{"compound": "second intermediate in the aqueous cleavage of the Si-N bond of Si(NH2)2(OH)-NHSiH3 (a cluster model of silicon nitride) by H3PO4 with H3O⁺", "system": "3 further explicit waters, etchant at 1 mol/L, its parts already together, associative path; at this point: adduct", "method": "ωB97M-V/SMD//B3LYP-D4", "Wiberg bond order between the central Si and the leaving N": 0.48, "intrinsic atomic orbital partial charge on the central silicon atom [e]": 1.83, "intrinsic atomic orbital (IAO) charge of the departing nitrogen [e]": -0.93}
{"compound": "transition state in the aqueous cleavage of the Si-N bond of SiH3-NHSiH3 (a cluster model of hydrogen-rich nitride or polysilazane) by H3PO4", "system": "3 further explicit waters, etchant at 1 mol/L, direct path with no adduct; at this point: Si-O forms and Si-N breaks", "method": "ωB97M-V/SMD//B3LYP-D4", "Wiberg bond order between the central Si and the leaving N": 0.46, "intrinsic atomic orbital partial charge on the central silicon atom [e]": 0.95, "intrinsic atomic orbital (IAO) charge of the departing nitrogen [e]": -0.94, "Wiberg bond order of the Si–O bond being formed": 0.45}
{"compound": "the fourth transition state in the aqueous cleavage of the Si-N bond of Si(NH2)3-NH2 (a cluster model of silicon nitride) by H3PO4 with H3O⁺", "system": "3 further explicit waters, etchant at 1 mol/L, its parts already together, associative path; at this point: 2 H transfers", "method": "ωB97M-V/SMD//B3LYP-D4", "Wiberg bond order between the central Si and the leaving N": 0.62, "intrinsic atomic orbital partial charge on the central silicon atom [e]": 1.73, "intrinsic atomic orbital (IAO) charge of the departing nitrogen [e]": -0.93}
{"compound": "second intermediate minimum along the reaction coordinate for Si–N scission by H3PO4 in the water-solvated silicon nitride model cluster Si(OH)3-NHSiF3", "system": "3 further explicit waters, etchant at 1 mol/L, associative path; at this point: adduct", "method": "ωB97M-V/SMD//B3LYP-D4", "Wiberg bond order between the central Si and the leaving N": 0.71, "intrinsic atomic orbital partial charge on the central silicon atom [e]": 1.85, "intrinsic atomic orbital (IAO) charge of the departing nitrogen [e]": -1.22}